Calculated properties

orthorhombic MnHPO4·H2O in Ama2, no. 40 by PBE0 => band gap by PBE0 5.89 eV